Computed values

When Sr3Al2As3P in C2 (-2.4% uniaxial strain along [100]) is calculated with GGA-PBEsol, the minimum optical phonon frequency ω<sub>min</sub> at the Γ point (imaginary modes negative) is 54.67 cm^-1. We ran HSE06 hybrid DFT on ScSbSe in P4/nmm, #129 (+3% uniaxial strain along [001]) and found that its minimum optical phonon frequency ω<sub>min</sub> at the Γ point (imaginary modes negative) is 48.20 cm^-1. When Zn<sub>2</sub>BeTe<sub>3</sub> in Imm2, #44 is calculated with BLYP+U, the minimum optical phonon frequency ω<sub>min</sub> at the Γ point (imaginary modes negative) is 58.05 cm^-1, the ⟨ε<sub>∞</sub>⟩ is 8.408 and the mean long-wavelength refractive index is 2.900. When C49 TiSi2 in Cmcm is calculated with PET-OMat-S (machine-learned potential), the minimum optical phonon frequency ω<sub>min</sub> at the Γ point (imaginary modes negative) is 180.9 cm^-1. We ran PET-MAD-S 1.6+D3(BJ) (machine-learned potential) on CuBa<sub>2</sub>LiAs<sub>2</sub> in P-6m2, #187 and found that its minimum optical phonon frequency ω<sub>min</sub> at the Γ point (imaginary modes negative) is 71.62 cm^-1, its κ<sub>l</sub>,avg (300 K) is 1.929 W/mK, its in-plane (⊥ c) lattice thermal conductivity at 300 K is 1.879 W/mK, its c-axis component of the lattice thermal conductivity tensor at 300 K is 2.028 W/mK and its average κ<sub>L</sub> at 300 K (isotopically pure) is 1.947 W/mK. We ran r2SCAN meta-GGA on AlIn<sub>5</sub>P<sub>4</sub>Sb<sub>2</sub> in P3m1, #156 and found that its minimum optical phonon frequency ω<sub>min</sub> at the Γ point (imaginary modes negative) is 26.51 cm^-1. When barium hexafluorostannate (BaSnF6) in Fm-3m (-1.6% equibiaxial strain in (001)) is calculated with r2SCAN meta-GGA, the minimum optical phonon frequency ω<sub>min</sub> at the Γ point (imaginary modes negative) is -59.32 cm^-1, the ⟨ε<sub>∞</sub>⟩ is 1.808, the mean long-wavelength refractive index is 1.345 and the birefringence n<sub>∥</sub> − n<sub>⊥</sub> relative to the optic axis is -0.003. When Cr3Si in Pm-3n is calculated with r2SCAN meta-GGA, the minimum optical phonon frequency ω<sub>min</sub> at the Γ point (imaginary modes negative) is 221.9 cm^-1. We ran GGA-PBEsol on HgPtTi in P4/nmm, #129 (on the lattice of TiPtAu) and found that its minimum optical phonon frequency ω<sub>min</sub> at the Γ point (imaginary modes negative) is 52.51 cm^-1. We ran r2SCAN meta-GGA on GaAlBiSb in Cc and found that its minimum optical phonon frequency ω<sub>min</sub> at the Γ point (imaginary modes negative) is 48.65 cm^-1. We ran revPBE0 on Ga<sub>2</sub>Ag<sub>2</sub>S<sub>3</sub>Te in C2, #5 (+1.5% biaxial strain in the (010) plane, other dimensions held) and found that its minimum optical phonon frequency ω<sub>min</sub> at the Γ point (imaginary modes negative) is 31.09 cm^-1. When Ti3Mg2 in R-3m is calculated with r2SCAN meta-GGA, the minimum optical phonon frequency ω<sub>min</sub> at the Γ point (imaginary modes negative) is 162.5 cm^-1. We ran MACE-MPA-0 (machine-learned potential) on ordered GaP<sub>0.5</sub>Sb<sub>0.5</sub> in R3m, #160 (+2.4% biaxial strain in the (0001) plane) and found that its minimum optical phonon frequency ω<sub>min</sub> at the Γ point (imaginary modes negative) is 38.88 cm^-1. We ran r2SCAN meta-GGA on In<sub>3</sub>AgP<sub>2</sub>Se<sub>2</sub> in P-4m2, #115 and found that its minimum optical phonon frequency ω<sub>min</sub> at the Γ point (imaginary modes negative) is 28.19 cm^-1. We ran r²SCAN+D3(BJ) on SbSCl in P3m1, #156 and found that its minimum optical phonon frequency ω<sub>min</sub> at the Γ point (imaginary modes negative) is 85.37 cm^-1. When GaIn<sub>3</sub>P<sub>3</sub>As in Pm, #6 (-1.5% biaxial strain in the (001) plane) is calculated with HSE06 hybrid DFT, the minimum optical phonon frequency ω<sub>min</sub> at the Γ point (imaginary modes negative) is 58.53 cm^-1. When HfSc<sub>2</sub>O<sub>5</sub> in Cmcm, #63 is calculated with GGA-PBEsol, the minimum optical phonon frequency ω<sub>min</sub> at the Γ point (imaginary modes negative) is 88.10 cm^-1, the ⟨ε<sub>∞</sub>⟩ is 4.195, the κ<sub>l</sub>,avg (300 K) is 10.87 W/mK, the average κ<sub>L</sub> at 300 K (isotopically pure) is 10.89 W/mK and the mean long-wavelength refractive index is 2.048. We ran GGA-PBEsol on NbBiO<sub>4</sub> in Cmc2<sub>1</sub>, #36 (+1% biaxial strain in the (001) plane) and found that its minimum optical phonon frequency ω<sub>min</sub> at the Γ point (imaginary modes negative) is -159.1 cm^-1, its ⟨ε<sub>∞</sub>⟩ is 6.626 and its mean long-wavelength refractive index is 2.574. When SnZnO<sub>3</sub> in C2/m, #12 is calculated with rigid-ion Morse (force field), the minimum optical phonon frequency ω<sub>min</sub> at the Γ point (imaginary modes negative) is 84.67 cm^-1. When AgNi<sub>4</sub>Nd in F-43m, #216 is calculated with PET-OMat-S (machine-learned potential), the minimum optical phonon frequency ω<sub>min</sub> at the Γ point (imaginary modes negative) is 109.7 cm^-1. We ran DFT-LDA on Bi<sub>2</sub>GaInS<sub>2</sub> in Cm, #8 and found that its minimum optical phonon frequency ω<sub>min</sub> at the Γ point (imaginary modes negative) is 44.22 cm^-1. When D022 TaPt3 in I4/mmm (on the lattice of VPt3) is calculated with HSE06 hybrid DFT, the minimum optical phonon frequency ω<sub>min</sub> at the Γ point (imaginary modes negative) is 131.4 cm^-1. When SnTi<sub>2</sub>S<sub>3</sub>Se<sub>3</sub> in P3m1, #156 (on the lattice of Hf2SnS3Se3) is calculated with r²SCAN+D3(BJ), the minimum optical phonon frequency ω<sub>min</sub> at the Γ point (imaginary modes negative) is 17.55 cm^-1. We ran GGA-PBEsol on LuNi2Si2 in I4/mmm and found that its minimum optical phonon frequency ω<sub>min</sub> at the Γ point (imaginary modes negative) is 139.3 cm^-1. When GaInPSb in P3m1, #156 (+6.75% shear strain between [0001] and [1-100]) is calculated with GGA-PBEsol, the minimum optical phonon frequency ω<sub>min</sub> at the Γ point (imaginary modes negative) is 41.84 cm^-1. When Zr<sub>3</sub>SeS in Cmcm, #63 is calculated with PET-OMat-S (machine-learned potential), the minimum optical phonon frequency ω<sub>min</sub> at the Γ point (imaginary modes negative) is 77.63 cm^-1. When HfBaAs<sub>2</sub> in R-3m, #166 is calculated with HSE06 hybrid DFT, the minimum optical phonon frequency ω<sub>min</sub> at the Γ point (imaginary modes negative) is 79.53 cm^-1. We ran MACE-MPA-0 (machine-learned potential) on SnAuCu in I4/mmm, #139 and found that its minimum optical phonon frequency ω<sub>min</sub> at the Γ point (imaginary modes negative) is 25.54 cm^-1. When PdRb<sub>2</sub>F<sub>2</sub>I<sub>2</sub> in Pmm2, #25 is calculated with GGA-PBEsol, the minimum optical phonon frequency ω<sub>min</sub> at the Γ point (imaginary modes negative) is 26.26 cm^-1. When RbCsI2O6 in Pm is calculated with SevenNet-0 (machine-learned potential), the minimum optical phonon frequency ω<sub>min</sub> at the Γ point (imaginary modes negative) is 20.99 cm^-1. We ran MACE-MPA-0 (machine-learned potential) on Ni4CdSb in C2/m and found that its minimum optical phonon frequency ω<sub>min</sub> at the Γ point (imaginary modes negative) is -52.29 cm^-1. We ran PET-OMAD-S (machine-learned potential) on ordered Mg<sub>0.75</sub>Cd<sub>0.25</sub>Se in P-4m2, #115 and found that its minimum optical phonon frequency ω<sub>min</sub> at the Γ point (imaginary modes negative) is 41.27 cm^-1.